DFT results

formula & space group & method & result \\
\hline
Ni4AgPdSn8 & C2/m & r2SCAN & mass per unit volume 8.542 g/cm^3; average distance from each atom to its closest neighbor 2.615 Å; cell parameter a 17.98 Å; lattice parameter β (conventional cell) 97.59 °; mean Ag–neighbor distance (8 nearest neighbors) 2.821 Å; mean Pd–neighbor distance (8 nearest neighbors) 2.763 Å \\
Ge2Sn2SeSTe2 & Pm & PBEsol & mass per unit volume 6.034 g/cm^3; average distance from each atom to its closest neighbor 2.805 Å; cell parameter a 7.190 Å; lattice constant b 4.149 Å; c 14.02 Å; lattice parameter β (conventional cell) 99.78 ° \\
As2Sb2TeSe2 & Pm & rVV10 & mass per unit volume 5.733 g/cm^3; average distance from each atom to its closest neighbor 2.818 Å; cell parameter a 7.070 Å; lattice constant b 4.111 Å; c 13.76 Å; lattice parameter β (conventional cell) 100.4 ° \\
Y4InGaO & Pm & r2SCAN & mass per unit volume 5.181 g/cm^3; average distance from each atom to its closest neighbor 2.445 Å; cell parameter a 6.355 Å; lattice constant b 6.809 Å; c 8.766 Å; lattice parameter β (conventional cell) 110.0 ° \\